compound & space group & case & method & remark & result & measured \\
\hline
C5 Sn3 & #215 & - & r²SCAN & - & E_form 1.16 eV per atom & - \\
ScPdIn5 & P4/mmm & - & r²SCAN & - & DOS within ~0.2 eV of EF 0.376 states/eV per atom & - \\
La3As2P & P-3m1 & - & HSEsol & - & lowest Γ-point phonon frequency excluding acoustic modes (imaginary reported as negative) 83.99 1/cm & - \\
B2 cobalt aluminide & - & (111) in-plane biaxial strain of +3%, no out-of-plane cell relaxation & r²SCAN & without LO-TO splitting & top zone-centre optical mode 341 1/cm & - \\
rhombohedral CsGeBr3 & R3m & - & r²SCAN & - & lowest Γ-point phonon frequency excluding acoustic modes (imaginary reported as negative) 29.60 1/cm & - \\
I2 Sr2 Te1 & #164 & - & optB88-vdW & - & E_form -2.04 eV per atom & - \\
Cu2 Ga1 Rh1 & #123 & under uniaxial strain of +3% in the [110] direction & r²SCAN & - & DOS within ~0.2 eV of EF 0.232 states/eV per atom; mean carrier speed at the Fermi energy 6.650 10⁵ m/s; energy relative to the unstrained structure 8.132 meV atom⁻¹; uniaxial stress σ (positive in tension) 6.421 GPa & - \\
ordered PdS0.5Se0.5 & #115 & - & GGA-PBEsol & - & elastic Debye temperature θD 190.9 K & - \\
K3Au2Br & P4/mmm & - & MACE-MPA-0 (machine-learned potential) & - & C44 9.17 GPa; ν_VRH 0.211; longitudinal sound speed in the polycrystalline material 2.306 km s⁻¹; polycrystalline transverse sound velocity 1.396 km s⁻¹; elastic Debye temperature θD 144.2 K & - \\
hexagonal boron nitride & - & under uniaxial strain of +2.4% in the [1-100] direction & PBEsol on HSE06 bands + spin-orbit coupling & - & orientation-averaged electron mobility at room temperature 47.76 cm2/V·s; electron mobility along the stress direction at room temperature 116.2 cm2/V·s; electron mobility μe at room temperature averaged over directions normal to the stress axis 13.53 cm2/V·s; hole mobility μh at room temperature (averaged over directions) 102.2 cm2/V·s; μh along the stress axis at room temperature 98.89 cm2/V·s; mean transverse hole mobility μh (⊥ loading axis, T = 300 K) 103.8 cm2/V·s & unstrained BN (hexagonal (h-BN), P63/mmc): hole mobility 20 cm²/(V s); unstrained BN (hexagonal, P63/mmc): electron mobility 50 cm²/(V s) \\
Cu1 In1 Se4 Si1 & #82 & - & GGA-PBEsol & doubtful & low-frequency dielectric constant 11.7 & - \\
Ag3 Au1 Se1 Te1 & #146 & (0001) in-plane biaxial strain of +1.6%, no out-of-plane cell relaxation & GGA-PBEsol & without LO-TO splitting & top zone-centre optical mode 196 1/cm & - \\